Q: What does r²SCAN give for Pt6Ni5Si(010) surface (space group Cmmm) (film thickness 5.8 Å)?
A: The surface energy per unit area is 2.25 J m-2.

Q: What does WC give for ruthenium replacing cobalt in BaLa2Co (space group R3m) (1 in every 7 substituted)?
A: The density of states N(E) averaged over approximately E_F ± 0.4 eV is 0.990 states/eV per atom.

Task: estimate the r²SCAN result for Fr2NaFeCl6 (space group Fm-3m).
Answer: formation energy per atom -1.82 eV/atom

Q: What does LDA give for SrMg2P2 (space group P-3m1)?
A: The theoretical E_g is 1.33 eV.

Q: What does MS0 give for Mg3Y3AgCuZn (space group P-6)?
A: The density of states N(E) averaged over approximately E_F ± 0.4 eV is 0.800 states/eV per atom.

Q: What does PBEsol give for Te substituting for Se in a sheet of CoSe (1 in 18) (remark: doubtful)?
A: The WF is 4.36 eV.

Task: estimate the RS-DDH result for BaSrCu2S2F2 (space group P4mm).
Answer: theoretical max. energy gap near E_F 3.148 eV and theoretical energy separation between the highest filled and lowest empty states 3.148 eV

Q: What does r2SCAN+D3(BJ) give for vanadium replacing silver in tetragonal AgInS2 (doped with 25% vanadium) (remark: doubtful: the moment doesn't fit the electron count, so bands are partly filled on this k-mesh)?
A: The total spin moment m_s of the cell is 3.625 Bohr magnetons and the highest spin moment of any atom is 2.587 Bohr magnetons.

Q: What does r²SCAN give for germanium replacing aluminum in Pb2AlTaO6 (space group R-3) (1 in every 4 substituted) (remark: doubtful: the moment doesn't fit the electron count, so bands are partly filled on this k-mesh)?
A: The total spin moment m_s of the cell is 0.778 Bohr magnetons and the highest spin moment of any atom is 0.072 Bohr magnetons.

Q: What does HISS+SOC give for a (10-10) slab of YRhZn (roughly 12 angstroms thick, using the ordered phase's crystallographic axes, outermost rhodium atoms replaced by iridium)?
A: The density of states N(E) averaged over approximately E_F ± 0.2 eV is 0.279 states/eV per atom.

Task: estimate the r²SCAN result for PdCu(10-10) surface (space group R-3m) (film thickness 9.3 Å).
Answer: density of states N(E) averaged over approximately E_F ± 0.2 eV 0.582 states/eV per atom

Task: estimate the PET-MAD-S 1.6 (machine-learned potential) result for NbV6Mo2 (space group C2/m) (remark: without LO-TO splitting).
Answer: top zone-centre optical mode 266 cm⁻¹

Task: estimate the vdW-DF3-opt1 result for Ga6P3As2Sb (space group Pmm2).
Answer: theoretical max. energy gap near E_F 0.434 eV and theoretical energy separation between the highest filled and lowest empty states 0.434 eV

Q: What does v2-sregTM give for PdNiCu2(11-20) surface (space group R-3m) (film thickness 3.9 Å)?
A: The magnetic moment is 0.15 μB per atom.

Q: What does HSE06 give for cobalt replacing copper (2-fold site) in CuSbS2 (space group P-1) (1 in every 8 substituted) (remark: doubtful: it includes the strain energy of another functional's geometry)?
A: The energy of substitution is 1.13 eV.

Q: What does PET-OMat-S (machine-learned potential) give for vanadium replacing lead in rock-salt PbSe (space group Fm-3m) (1 in every 16 substituted)?
A: The energy of substitution is 0.93 eV.

Task: estimate the r²SCAN result for a neutral palladium-site vacancy in NpPd3 (space group Pm-3m) (32-atom host supercell).
Answer: density of states N(E) averaged over approximately E_F ± 0.4 eV 0.957 states/eV per atom, total spin moment m_s of the cell 0.000 Bohr magnetons and highest spin moment of any atom 3.679 Bohr magnetons

Task: estimate the SOGGA result for the (010) surface of Ga4AlP4Sb (space group Cm) (7.9 Å film) (remark: doubtful: it includes the strain energy of another functional's geometry).
Answer: surface energy per unit area 0.78 J m-2

Q: What does PBEsol give for a neutral tin-site vacancy in Ba2SnTe3 (space group P-3m1) (24-atom host supercell)?
A: The total spin moment m_s of the cell is 1.94 Bohr magnetons and the highest spin moment of any atom is 0.134 Bohr magnetons.

Q: What does PBEsol give for MgHgSe2 (space group Cm)?
A: The compression modulus is 49 GPa.

Q: What does r²SCAN give for a (010) slab of TiMo3 (parent-cubic {110} orientation, thickness of about 9 Å, with replacement of the outermost titanium by aluminum)?
A: The WF is 4.62 eV.

Task: estimate the HSE06 result for a neutral platinum-site vacancy (next to 6 Al, 2 Mo, 2 Nb and 2 Pt) in NbMoPt2Al4 (space group Pmm2) (32-atom host supercell).
Answer: density of states N(E) averaged over approximately E_F ± 0.4 eV 0.377 states/eV per atom

Q: What does HSE06 give for Na4CdAs2(11-20) surface (space group R-3m) (film thickness 10.2 Å)?
A: The theoretical E_g is 1.06 eV.

Task: estimate the WC result for neutral titanium on the palladium site (14-fold site) in Ti3Pd4 (space group R-3) (28-atom host supercell).
Answer: density of states N(E) averaged over approximately E_F ± 0.4 eV 1.172 states/eV per atom